HSE06 with spin–orbit coupling predicts that holes in La2OTe2 in Ibam has a highest power factor over relaxation time (300 K) of 2.8 ×10¹⁰ W/(m K² s), a highest power factor over relaxation time (600 K) of 8.9 ×10¹⁰ W/(m K² s) and a highest power factor over relaxation time (900 K) of 17 ×10¹⁰ W/(m K² s).
HSE06 with spin–orbit coupling predicts that p-type conduction in LaTiO2N (lanthanum titanium oxynitride) in I2_12_12_1, No. 24 has a highest power factor over relaxation time (300 K) of 15 ×10¹⁰ W/(m K² s), a highest power factor over relaxation time (600 K) of 29 ×10¹⁰ W/(m K² s) and a highest power factor over relaxation time (900 K) of 42 ×10¹⁰ W/(m K² s).